Simulation summary

We ran DFT-LDA on tetragonal In₂BiAs (space group No. 115) (remark: without LO-TO splitting) and found that its top zone-centre optical mode is 199 cm-1.